[BEEF-vdW] Ba₂TiFeO₆ (space group Fm3̄m): lowest optical-branch frequency at the BZ center (negative for an imaginary mode) = -176.9 1/cm
[rev-vdW-DF2] HfZrSe₂Te₂ (space group C2/m), -2.4% biaxial strain parallel to (100), zero out-of-plane strain: DOS within ~0.2 eV of E_F = 0.190 states/eV per atom